{"formula": "cesium cerium oxide Cs2Ce2O5", "sg": "C2/m, no. 12", "xc": "DFT (r2SCAN)", "calculated band gap [eV]": 2.30}
{"formula": "La-Zn-Sn compound La2Zn3Sn3", "sg": "Pmmm, no. 47", "xc": "DFT (r2SCAN)", "interband ε2 (0.5 eV)": 90, "interband ε2 (0.75 eV)": 50, "interband ε2 (1 eV)": 34, "interband ε2 (1.25 eV)": 35, "interband ε2 (1.5 eV)": 32, "interband ε2 (2 eV)": 21}
{"formula": "Mg-Ti-Rh-In compound Mg2TiRh4In", "sg": "P4/mmm, no. 123", "xc": "DFT (r2SCAN)", "interband ε2 (0.5 eV)": 36, "interband ε2 (0.75 eV)": 37, "interband ε2 (1 eV)": 35, "interband ε2 (1.25 eV)": 26, "interband ε2 (1.5 eV)": 24, "interband ε2 (2 eV)": 22}
{"formula": "Mg-Ni-Zn compound Mg8NiZn2", "sg": "C2/m, no. 12", "xc": "DFT (r2SCAN)", "plasma frequency [eV]": 6.02, "rms Fermi velocity [×10⁵ m/s]": 9.23, "resistivity times mean free path [×10⁻¹⁶ Ω m²]": 13.0, "lowest plasma frequency [eV]": 5.59, "highest plasma frequency [eV]": 6.36, "resistivity times mean free path along best axis [×10⁻¹⁶ Ω m²]": 11.5}
{"formula": "Np2ClF5", "sg": "Immm, no. 71", "xc": "DFT (r2SCAN)", "energy above hull [meV/atom]": 33, "cohesive energy [eV/atom]": 5.70, "density [g/cm³]": 7.48, "formation energy with spin-orbit coupling [eV/atom]": -3.835}
{"formula": "C12H14CuN4O4", "sg": "P21", "xc": "r2SCAN+rVV10", "elastic constant (C46) [GPa]": 0.2}
{"formula": "FrCu2BrCl2", "sg": "P2_1/m, no. 11", "xc": "r2SCAN+rVV10 shifted to the HSE06 gap", "onset of direct absorption at 1 per μm [eV]": 3.59, "calculated onset above band gap [eV]": 0.32, "onset of direct absorption at 10 per μm [eV]": 5.34, "direct absorption at 589 nm [per μm]": 0.00, "efficiency of an ideal solar cell 0.5 μm thick by direct absorption [%]": 1.3}
{"formula": "bismuth aluminum oxide Bi5Al2O12", "sg": "C2/m, no. 12", "xc": "DFT (r2SCAN)", "shear modulus [GPa]": 49.5, "Young's modulus [GPa]": 132, "Poisson ratio": 0.33, "density [g/cm³]": 8.57, "hydrostatic bulk modulus [GPa]": 130, "universal anisotropy index": 0.93}
{"formula": "Mg-Ir-Zn compound MgIr4Zn8", "sg": "I4/mmm, no. 139", "xc": "DFT (r2SCAN)", "reflectance (450 nm) [%]": 37, "reflectance (550 nm) [%]": 44, "reflectance (633 nm) [%]": 55, "reflectance (650 nm) [%]": 57}
{"formula": "scandium rhodium silicide Sc3RhSi3", "sg": "Pnma, no. 62", "xc": "DFT (r2SCAN)", "remark": "metallic, and in good metals electrons carry most of the heat", "bulk over shear modulus": 1.55, "longitudinal sound speed [km/s]": 7.26, "transverse sound speed [km/s]": 4.27, "mean sound speed [km/s]": 4.73, "Debye temperature [K]": 547, "minimum lattice thermal conductivity [W/(m K)]": 1.3}
{"formula": "Rb2Pu2ZrS6", "sg": "C2/m", "xc": "r2SCAN+rVV10", "nearest neighbours (Zr–S) [Å]": 2.59, "nearest neighbours (Pu–S) [Å]": 2.78, "nearest neighbours (Rb–S) [Å]": 3.30}
{"formula": "magnesium manganese vanadium oxide MgMnV2O6", "sg": "Cm, no. 8", "xc": "r2SCAN+U", "distance to the next valence band of its spin [eV]": 0.08}
{"formula": "AgHg2GaS4", "sg": "I-42m", "xc": "r2SCAN shifted to the HSE06 gap", "calculated onset above band gap [eV]": 0.08, "onset of direct absorption at 10 per μm [eV]": 2.58, "direct absorption at 589 nm [per μm]": 7.4, "efficiency of an ideal solar cell 0.5 μm thick by direct absorption [%]": 30.9}
{"formula": "Sc3ZrGe2C2", "sg": "P3m1", "xc": "DFT (r2SCAN)", "electrons per atom (filled shells, C 2p)": 3.4, "band centre from the Fermi level (filled shells, C 2p) [eV]": -2.25}
{"formula": "YInPo2", "sg": "R-3m, no. 166", "xc": "r2SCAN+rVV10", "permittivity at 633 nm (ε1)": 21, "permittivity at 633 nm (ε2)": 3.9}
{"formula": "YSbS", "sg": "P4/nmm", "xc": "DFT (r2SCAN)", "states at Fermi level with spin-orbit coupling [per eV per atom]": 0.07}
{"formula": "Mn-Ir-Zn compound MnIr3Zn2", "sg": "Cmmm, no. 65", "xc": "DFT (r2SCAN)", "remark": "metallic, and in good metals electrons carry most of the heat", "bulk over shear modulus": 2.24, "longitudinal sound speed [km/s]": 4.88, "transverse sound speed [km/s]": 2.58, "mean sound speed [km/s]": 2.89, "Debye temperature [K]": 360, "minimum lattice thermal conductivity [W/(m K)]": 0.98}
{"formula": "TaNi5Zn4", "sg": "P4/mmm", "xc": "DFT (r2SCAN)", "absorption of a small sphere in water (400 to 700 nm) [μm²/μm³]": 22, "absorption of a small sphere in water (700 to 1350 nm) [μm²/μm³]": 4.9}
{"formula": "barium copper silver arsenide Ba2CuAgAs2", "sg": "P-6m2, no. 187", "xc": "r2SCAN+rVV10", "elastic constant (C11) [GPa]": 117, "elastic constant (C12) [GPa]": 39.9, "elastic constant (C13) [GPa]": 30.2, "elastic constant (C33) [GPa]": 81.9, "elastic constant (C44) [GPa]": 33.8}
{"formula": "Sc-Hf-Zn-Al compound ScHfZnAl", "sg": "P4mm, no. 99", "xc": "DFT (r2SCAN)", "quadrupole coupling size (Hf) [MHz]": 536, "highest NQR line (Hf) [MHz]": 115, "field gradient Vzz (Zn) [×10²¹ V/m²]": 1.92, "field gradient's asymmetry (Zn)": 0.00, "quadrupole coupling size (Zn) [MHz]": 5.66, "highest NQR line (Zn) [MHz]": 1.70}
{"formula": "SrAg4Al6", "sg": "P-6m2", "xc": "DFT (r2SCAN)", "width of hyperbolic range [eV]": 0.00, "mean interband ε2 from 800 to 2500 nm": 56}
{"formula": "C2H8N8O6Sr", "sg": "C2/c, no. 15", "xc": "r2SCAN+rVV10", "formation energy [eV/atom]": -0.63}
{"formula": "barium tin germanide BaSnGe", "sg": "P3m1, no. 156", "xc": "DFT (r2SCAN)", "volume [Å³/atom]": 32.0}
{"formula": "lanthanum platinum oxide La6PtO12", "sg": "R-3, no. 148", "xc": "DFT (r2SCAN)", "electron effective mass [m_e]": 5.40}
{"formula": "Ca-Ag-In compound Ca2AgIn3", "sg": "Pmm2, no. 25", "xc": "DFT (r2SCAN)", "field gradient Vzz (Ag) [×10²¹ V/m²]": 13.7, "field gradient's asymmetry (Ag)": 0.05}
{"formula": "Ca3Ag3Sb2P", "sg": "P-62m, no. 189", "xc": "hybrid DFT (HSE06)", "calculated band gap with spin-orbit coupling [eV]": 0.00}
{"formula": "zirconium fluoride ZrF4", "sg": "P2_1/c, no. 14", "xc": "DFT (r2SCAN)", "electron effective mass [m_e]": 2.90}
{"formula": "thallium chromium sulfide Tl2Cr3S6", "sg": "C2/m, no. 12", "xc": "DFT (r2SCAN)", "magnetic moment [μB/atom]": 0.75}
{"formula": "FrAtCl4", "sg": "C2/c", "xc": "r2SCAN+rVV10", "mean Bader basin volume (Fr) [Å³]": 41.5, "mean Bader basin volume (At) [Å³]": 31.2, "mean Bader basin volume (Cl) [Å³]": 33.2}
{"formula": "Hf-Ru-Sn compound HfRu4Sn3", "sg": "I4/mmm, no. 139", "xc": "DFT (r2SCAN)", "plasma frequency [eV]": 2.47, "rms Fermi velocity [×10⁵ m/s]": 4.16, "resistivity times mean free path [×10⁻¹⁶ Ω m²]": 43.6, "lowest plasma frequency [eV]": 2.08, "highest plasma frequency [eV]": 2.65, "resistivity times mean free path along best axis [×10⁻¹⁶ Ω m²]": 40.3}
{"formula": "Sc-Pt-Zn compound Sc2PtZn2", "sg": "Cmmm, no. 65", "xc": "DFT (r2SCAN)", "mean Bader charge (Sc) [e]": 1.57, "mean Bader charge (Pt) [e]": -1.85, "mean Bader charge (Zn) [e]": -0.64}
{"formula": "C14 SmOs2", "xc": "DFT (r2SCAN)", "plasma frequency [eV]": 3.96, "rms Fermi velocity [×10⁵ m/s]": 3.30, "resistivity times mean free path [×10⁻¹⁶ Ω m²]": 11.1, "lowest plasma frequency [eV]": 3.88, "highest plasma frequency [eV]": 4.10, "resistivity times mean free path along best axis [×10⁻¹⁶ Ω m²]": 9.79}